Simulation summary

Task: estimate the PBEsol result for CaMg₂ (I4/mmm).
Answer: a-axis lattice constant 3.736 Å, cell length c 11.81 Å, mass per unit volume 1.786 g/cm3 and mean nearest-neighbour (NN) spacing 3.188 Å